Calculated properties

Crystal  Case  Functional  Remark  ¹⁷O quadrupolar coupling constant C_Q [MHz]
a-InGaZnO₄ (cooling rate 270 K/ps)  O atom (bonded to 1 Ga and 2 Zn; to 1 Ga and 3 Zn without the defect; 2.46 Å from the defect) at an O vacancy (charge 0; the missing O was bonded to 1 In and 2 Ga; nearest metals Ga at 1.7 Å, In at 2.0 Å, Ga at 2.1 Å, Ga at 3.0 Å and Zn at 3.3 Å)  LAK on r2SCAN geometries  such values missed their lab check; a learned potential made the glass; the sign means little, as η is near 1  3.87